At the DFT (LDA) level, the (110) surface of V₃Cr₅ (space group P4/mmm) (6.1 Å thick film) (remark: doubtful: it includes the strain energy of another functional's geometry) shows a surface energy of 3.8 J/m².

According to optB88-vdW, CaY₂GaO (space group P4/mmm) has a density of states within about 0.4 eV of the Fermi level of 0.430 states/eV per atom.

At the DFT-PBEsol level, Gd₂CuPtAl₈Ge₄ (space group C2/m) shows a volume of 19 Å³ per atom.

According to hybrid DFT (HSE06), Al replacing Cd (Al_Cd) in CdZnTe₂ (space group R3m) (substitution level 1/7) has a calculated widest gap near the Fermi level of 1.624 eV and a calculated gap between filled and empty levels of 0.000 eV.

According to DFT-PBEsol, BaCdAsF (space group P4/nmm) has a calculated smallest direct gap of 0.901 eV.

At the DFT (r2SCAN) level, a sheet of HfTeSe4 (space group C2/m) (2 layers) shows a hole mass (harmonic mean over directions) of 0.223 m_e.

At the hybrid DFT (HSE06) level, HfO2 (space group P42/nmc) shows a calculated widest gap near the Fermi level of 6.364 eV and a calculated gap between filled and empty levels of 6.364 eV. Measurements on HfO2 (monoclinic, P21/c) find a band gap of 5.7 eV.

At the hybrid DFT (HSE06) level, the (100) surface of Ca₂Pd₂Au₃ (space group C2/m) (13.4 Å thick film) (remark: doubtful: it includes the strain energy of another functional's geometry) shows a surface energy of 0.8 J/m².

According to HISS, O replacing S (O_S) in a sheet of Mo₂SSe₂Te (substitution level 1/6) (remark: doubtful) has an ionization potential of 5.9 eV.

According to BEEF-vdW, the (100) surface of CaBiS₂Cl (space group C2/m) (6.6 Å thick film) has an ionization potential of 5.6 eV.

At the revTPSS level, the (010) surface of HfSiC₂ (space group Pmc2₁) (6.2 Å thick film) shows an electron affinity of 3.4 eV.

According to r2SCAN+rVV10, Y2Sc2AlN5 (space group C2/m) has a mean electron mass of 0.27 electron masses.

According to PBEsol+DMFT, Mn2GeS4 (space group I41/amd) has a largest lasting moment of a d shell in the paramagnet of 2.652 μB and a largest instantaneous moment of a d shell of 3.023 μB.

At the r2SCAN+D3(BJ) level, In₅GaP₆ (space group C2) shows a mean electron mass of 0.09 electron masses.

According to PBEsol+DMFT, W₃VS₆Se₂ (space group Imm2) has a largest lasting moment of a d shell in the paramagnet of 0.281 μB and a largest instantaneous moment of a d shell of 1.806 μB.

At the DFT (r2SCAN) level, neutral Ni on the Pt site (Ni_Pt) in Fe₂Pt₂PdNi₃ (space group P4mm) (32 atoms per supercell, pure elements as reference) shows a defect formation energy of 0.2 eV.

At the vdW-DF level, MoMnIrSi (space group F-43m) (remark: doubtful) shows a density of states within about 0.2 eV of the Fermi level of 0.325 states/eV per atom, a mean Fermi velocity of 3.471 10⁵ m/s, a spin polarisation near the Fermi level of 35.08 % and a largest spin moment on one atom of 2.675 μB.

According to LDA+U, Ni₂PtF₈ (space group C2/m) (remark: not the ground state; doubtful) has a mean electron mass of 2.01 electron masses.

According to hybrid DFT (HSE06), the (11-20) surface of Hf₂S₃ (space group R-3) (12.1 Å thick film) has a density of states within about 0.2 eV of the Fermi level of 0.228 states/eV per atom.

At the DFT-PBEsol level, the (101) surface of NbCu2 (space group I4/mmm) (10.5 Å film) shows a work function of 4.5 eV.

At the r2SCAN+rVV10 level, a freestanding sheet of PdSnSe₄ (space group P2/m) (1-layer-thick film) shows an electron affinity of 5.2 eV.

At the DFT (r2SCAN) level, the (110) surface of In₂SeS (space group Pmn2₁) (3.8 Å thick film) shows a calculated band gap of 1.4 eV.

At the hybrid DFT (HSE06) level, Ir₃In₇ (space group Im-3m) shows a calculated gap between filled and empty levels of 0.000 eV.

According to DFT (r2SCAN), the (100) surface of Fe₅Pt₅Pd₂ (space group C2/m) (12.1 Å thick film) has a net moment of 1.5 μB per atom.